Simulation summary

DFT (r2SCAN) gives YTeCl [P21/m] an ion-clamped dielectric constant of 4.58.
DFT (r2SCAN) gives orthorhombic La3AlO6 [Cmc21, #36] an ion-clamped dielectric constant of 3.90, a min. optical phonon freq. (Γ point) of 66 cm-1, a top of the phonon spectrum at Γ with the LO–TO correction applied of 758 cm-1 and a mean polar phonon frequency of 191 cm-1.
DFT (r2SCAN) predicts that monoclinic AlNbO4 [C2/m, #12] has an ion-clamped dielectric constant of 3.90, a frequency of the lowest-lying optical mode of 125 cm-1, a top of the phonon spectrum at Γ with the LO–TO correction applied of 1041 cm-1 and a Pekar factor 1/ε∞ − 1/ε_0 of 0.176.
DFT (r2SCAN) gives orthorhombic LiAuSe [Cmcm, #63] an ion-clamped dielectric constant of 6.46.